Simulation summary

compound & symmetry & method & result \\
\hline
CdGaIBr4 & C2/m & r²SCAN+rVV10 & Ga–Br nearest-neighbor distance 2.27 angstrom; Cd–Br nearest-neighbor distance 2.65 angstrom; Cd–I nearest-neighbor distance 2.77 angstrom \\
Sr$_3$CoTi$_2$O$_9$ & P$\bar{3}$m1 & r²SCAN+U & elastic stiffness constant C$_{11}$ 345 GPa; elastic stiffness constant C$_{12}$ 109 GPa; elastic stiffness constant C$_{13}$ 101 GPa; elastic stiffness constant C$_{33}$ 349 GPa; elastic stiffness constant C$_{44}$ 111 GPa; elastic stiffness constant C$_{14}$ 10.0 GPa \\